Calculated properties

VMo4 (R-3m, #166), Nb-for-vanadium substitution, 1 of 7 replaced by DFT-r2SCAN → substitution energy E_sub 0.2 eV
AlBAs2 (P-4m2, #115), Se-for-As substitution (next to 2 Al and 2 B), 1 of 16 replaced by r2SCAN+D3(BJ)-ATM+SOC (remark: doubtful) → substitution energy E_sub 0.7 eV
BaAg2Zn2 (I4/mmm, #139), Hg-for-Zn substitution, 1 of 10 replaced by r2SCAN+D3(BJ) → substitution energy E_sub -0.4 eV
NbAu2 (P6/mmm, #191), Co-for-Au substitution, 1 of 18 replaced by DFT (LDA) (remark: doubtful: it includes the strain energy of another functional's geometry) → substitution energy E_sub 0.2 eV